Simulation summary

GGA-PBEsol run on W(110) with no preadsorbed species, band of the skeletal bend at C bonded to two C, N and two W (mixed with the symmetric W-C stretch of C bonded to two C, N and two W; the 3rd highest in wavenumber of 3 such; one mode per cell) at the reacting site after the step aniline → NHPh* + H* (aniline dissociates at a bond to H), slab model with a cell area of 1.1 nm² (remark: not checked against measurements; the product may have lower forms) finished: IR band intensity per simulation cell (electric field along the surface normal) = 0.3 km/mol
r2SCAN+rVV10 run on hydroxylated (101) face of α-cristobalite SiO₂ with 4.9 OH nm⁻² present as single silanols, band of the Mo-O stretch of O bonded to Mo and Si (mixed with the Si-O stretch of O bonded to Mo and Si; one mode per cell) at the reacting site after the step O-MoCl4* + SiH4 → O-MoHCl3* + SiH3Cl (earlier: MoCl5 binds at O-H and loses Cl as HCl), slab model with a cell area of 1.6 nm² (remark: not checked against measurements; noisy force constants; the product may have lower forms) finished: IR band intensity per simulation cell (electric field along the surface normal) = 490 km/mol
r2SCAN+rVV10 run on (2×1)-reconstructed Ge(100) surface with each dimer capped by one SH and one H and all SH on the same side of the row, band of the bend of SH bonded to Ge (the lower in wavenumber of 2 such; one mode per cell) at the reacting site before the step S-H* + HfCl4 → S-HfCl3* + HCl, slab model with a cell area of 1.3 nm² (remark: not checked against measurements) finished: IR band intensity per simulation cell (electric field along the surface normal) = 0.0 km/mol
GGA-PBEsol run on amorphous HfO2 with 6.7 OH per nm², band of the bend of OH bonded to Hf (one mode per cell) at the reacting site before the step O-H* + HfCl4 → O-HfCl3* + HCl, 1.2 nm² cell (remark: not checked against measurements; one small patch, and a learned potential made the glass) finished: IR band intensity per simulation cell (electric field along the surface normal) = 8.5 km/mol
GGA-PBEsol run on clean hexagonal La₂O₃(0001), band of the Si-O stretch of O bonded to three La and Si (mixed with the symmetric N-C stretch of CH3 bonded to N; the higher in wavenumber of 2 such; one mode per cell) at the reacting site after the step SiMe3(NMe2) → SiMe3* + NMe2*, slab model with a cell area of 1.2 nm² (remark: not checked against measurements; the product may have lower forms) finished: IR band intensity per simulation cell (electric field along the surface normal) = 110 km/mol
GGA-PBEsol run on hydroxylated monoclinic ZrO2(-111), with 4.5 bridging OH per nm², band of the bend of OH bonded to Hf and Zr (mixed with the Hf-O stretch of O bonded to Hf and Zr; bend of OH bonded to Zr; the 2nd highest in wavenumber of 3 such; one mode per cell) at the reacting site after the step O-HfCl3* + H2O → O-HfCl2(OH)* + HCl (earlier: HfCl4 binds at O-H and loses Cl as HCl), 1.3 nm² cell (remark: not checked against measurements; the product may have lower forms) finished: IR band intensity per simulation cell (electric field along the surface normal) = 130 km/mol
r2SCAN+rVV10 run on β-Si₃N₄(0001) (OH: 6.0 nm⁻², NH: 6.0 nm⁻²), band of the umbrella of CH3 bonded to N (mixed with the antisymmetric deformation of CH3 bonded to N; 6 modes per cell) at the reacting site after the step O-H* + Hf(NMe2)4 → O-Hf(NMe2)3* + HNMe2, slab model with a cell area of 1.5 nm² (remark: not checked against measurements; the product may have lower forms) finished: IR band intensity per simulation cell (electric field along the surface normal) = 2.7 km/mol
rev-vdW-DF2 run on bare Mo(110), band of the symmetric Mo-N stretch of N bonded to two C and two Mo (mixed with the motion of the slab's own bonds; one mode per cell) at the reacting site before the step NMe2* → MeN=CH2* + H* (earlier: NMe2 is adsorbed alone), 1.1 nm² cell (remark: not checked against measurements) finished: IR band intensity per simulation cell (electric field along the surface normal) = 1.8 km/mol